Calculated properties

1. Rh₅Si₄ (No. 11), (201) slab: r2SCAN work function 5.0 eV
2. LiPtRhO₄ (No. 91): r2SCAN formation energy -1.1 eV atom⁻¹